Within PBEsol ΔSCF on r2SCAN+rVV10 geometries, a surface W atom (bonded to 10 W, and to P of the adsorbate; level with the adsorbate-free surface's top heavy atom) beside reacted BuPO3H2 (split into C4H10O2P (on W) and OH (on W)) on bare W(110) (coverage 0.67 per nm²) (remark: its lab check passed, but had no case like this; other products may be lower) is found to have a W 4f7/2 binding energy (referenced to the Fermi level, calibrated to one measured line) of 30.91 eV and a W 4f7/2 binding energy shift relative to the substrate peak of -0.48 eV.